| Crystal | Space group | System | Method | Density [g/cm³] | Mean distance to the nearest neighbour [Å] | Shortest distance from Zn to its first shell of neighbours [Å] | Longest distance from Zn to its first shell of neighbours [Å] | Strain normal to the (001) plane [%] |
|---|---|---|---|---|---|---|---|---|
| Zn2Si | Fm-3m, #225 | ε_biax = +2% in the (001) plane | r²SCAN | 5.226 | 2.541 | 2.541 | 2.541 | -2.544 |